Calculated properties

* B diffusion along the Σ11 (113)[1-10] symmetric tilt grain boundary in bcc Mo: RPBE (remark: the same calculation in r2SCAN missed its lab check) barrier to interstitial diffusion of B along [1-10] 1.97 eV, barrier to interstitial diffusion of B along [33-2] 3.69 eV
* B diffusion along the coincidence interface of W(001) with TiN(001), matched at 8:9 surface cells, rotated by 45°, TiN strained by -0.2% and -0.2%: r2SCAN (remark: this method missed its lab check; an idealized interface) barrier to interstitial diffusion of B along [010] 3.23 eV, barrier to interstitial diffusion of B along [-100] 3.23 eV